Task: estimate the r2SCAN+U result for V5Ba5O14 (P1, #1).
Answer: first-neighbor distance r(V–O) 1.70 Å and first-neighbor distance r(Ba–O) 2.64 Å